{"compound": "InAlScYN4", "space_group": "Cm", "method": "AM05", "remark": "doubtful: it includes the strain energy of another functional's geometry", "energy of mixing from YSc2InN4 and YAl2InN4 in the C2/m structure [meV/atom]": 33.64}